Within r²SCAN, an O atom (bonded to 1 In, 1 Ga and 2 Zn at 1.87 to 2.18 Å) in amorphous InGaZnO4 (defect-free, quenched sample 5) (remark: such values missed their lab check; a learned potential made the glass) is found to have a C_Q (e²qQ/h) of ¹⁷O of -1.75 MHz and a η (EFG) of 0.88.